{"formula": "Hg2PBr", "sg": "P3m1", "xc": "PBEsol+D3(BJ)", "average volume per atom [Å3/atom]": 24}